First-principles data

| crystal | space group | case | functional | remark | result |
|---|---|---|---|---|---|
| InGa$_{3}$P$_{3}$Sb | Pm, #6 | neutral point defect Ga$_{\mathrm{In}}$, 32-atom cell, μ$_{i}$ = μ$_{i}$(pure element) | SevenNet-0 (machine-learned potential) | - | formation energy -0.50 eV |
| Pd$_{5}$Sn | Cmmm, #65 | - | HSE06 | doubtful: it includes the strain energy of another functional's geometry | formation energy -0.50 eV per atom |
| NbSe$_{2}$ | P6$_{3}$/mmc, #194 | point defect Lu$_{\mathrm{Nb}}$ (site 2 of 2), 1 in every 12 substituted | HSE06+D3(BJ) | doubtful: it includes the strain energy of another functional's geometry | substitution energy -0.40 eV |
| HfZrNbVN$_{4}$ | P1, #1 | - | r2SCAN | - | formation energy -1.54 eV per atom |